## Yb3SiO (Pnma)
r²SCAN+rVV10 results
magnetic moment per atom: 0.00 Bohr magnetons per atom

## Mo3Re (Pmm2)
r2SCAN results
magnetic moment per atom: 0.00 Bohr magnetons per atom

## Sn2Nb2O7 (I41)
r2SCAN results
magnetic moment per atom: 0.00 Bohr magnetons per atom

## W(NH3)O3 (Cm)
r2SCAN results
magnetic moment per atom: 0.00 Bohr magnetons per atom

## CaZn2O3 (Cmc21)
HSE06 results
magnetic moment per atom: 0.00 Bohr magnetons per atom

## scandium orthovanadate (P-43m)
r2SCAN results
magnetic moment per atom: 0.00 Bohr magnetons per atom

## K2Sb2B2O7 (P-3m1)
r²SCAN+rVV10 results
magnetic moment per atom: 0.00 Bohr magnetons per atom

## LiSn2Se3 (C2/m)
r²SCAN+rVV10 results
magnetic moment per atom: 0.00 Bohr magnetons per atom

## Li2CdPd2O4 (C2/m)
r2SCAN results
magnetic moment per atom: 0.00 Bohr magnetons per atom

## HfPdSb (Pnma)
r2SCAN results
magnetic moment per atom: 0.00 Bohr magnetons per atom

## lithium tetrathioantimonate (Pmn21)
rev-vdW-DF2 results
magnetic moment per atom: 0.00 Bohr magnetons per atom

## zirconium tritelluride (Pmmn)
r²SCAN+D4 results
magnetic moment per atom: 0.00 Bohr magnetons per atom

## Mg3Ir4Ge (Im-3m)
r2SCAN results
magnetic moment per atom: 0.00 Bohr magnetons per atom

## AgLuS2 (P-3m1)
r2SCAN results
magnetic moment per atom: 0.00 Bohr magnetons per atom

## Li5NBr2 (Immm)
r²SCAN+rVV10 results
magnetic moment per atom: 0.00 Bohr magnetons per atom

## K2Au3 (Immm)
r2SCAN results
magnetic moment per atom: 0.00 Bohr magnetons per atom

## YTe5 (Cmcm)
r²SCAN+rVV10 results
magnetic moment per atom: 0.00 Bohr magnetons per atom

## mercury difluoride (Pnma)
r²SCAN+D4 results
magnetic moment per atom: 0.00 Bohr magnetons per atom

## BaGaSbO (Cmcm)
r2SCAN results
magnetic moment per atom: 0.00 Bohr magnetons per atom

## CsKLiGaF6 (P4/nmm)
r2SCAN results
magnetic moment per atom: 0.00 Bohr magnetons per atom

## Mo2BH (Cmcm)
r2SCAN results
magnetic moment per atom: 0.00 Bohr magnetons per atom

## CrS (Fm-3m)
r2SCAN results
magnetic moment per atom: 0.00 Bohr magnetons per atom

## RbH2I2Br (Cm)
r²SCAN+rVV10 results
magnetic moment per atom: 0.00 Bohr magnetons per atom

## Sn2SeCl2 (P-3m1)
r²SCAN+rVV10 results
magnetic moment per atom: 0.00 Bohr magnetons per atom